GGA-PBEsol gives the band of the bend of SiH bonded to two N and O (the lower in wavenumber of 2 such; one mode per cell) at the reacting site after the step O-SiMe3* + SiH(NMe2)3 → O-SiH(NMe2)2* + SiMe3(NMe2) (earlier: SiMe3(NMe2) binds at O-H and loses NMe2 as HNMe2) on α-cristobalite SiO2(101) with a single-silanol density of 4.9 nm⁻² (supercell cross-section 1.6 nm²) (remark: not checked against measurements; the product may have lower forms; rough, from few k-points) an in-plane infrared intensity I_x + I_y per cell of 24 km/mol.
GGA-PBEsol gives the band of the antisymmetric Si-Cl stretch of Cl bonded to Si (one mode per cell) at the reacting site after the step SiHCl3(g) → SiHCl2* + Cl* (at two bonded surface atoms (bare Ge and bare Ge)) on otherwise H-covered Si(110) (1.3 nm² cell) (remark: not checked against measurements; the product may have lower forms) an infrared intensity I_⊥ (per cell, field perpendicular to the surface plane) of 0.1 km/mol.
r²SCAN+rVV10 gives the band of the Si-N stretch of N bonded to two C and Si (mixed with the symmetric N-C stretch of CH3 bonded to N; one mode per cell) at the reacting site after the step SiMe3(NMe2) → SiMe3* + NMe2* on bare β-Si3N4(0001) (1.5 nm² cell) (remark: not checked against measurements; the product may have lower forms) an infrared intensity I_⊥ (per cell, field perpendicular to the surface plane) of 3.2 km/mol.
rev-vdW-DF2 predicts that the band of the Ga-O stretch of OH bonded to Ga (the lower in wavenumber of 2 such; one mode per cell) at the reacting site before the step O-H* + Si(OEt)4 → O-Si(OEt)3* + EtOH on amorphous InGaZnO4 with 6.9 OH/nm² (supercell cross-section 1.2 nm²) (remark: not checked against measurements; one small patch, and a learned potential made the glass) has an infrared intensity I_⊥ (per cell, field perpendicular to the surface plane) of 9.8 km/mol.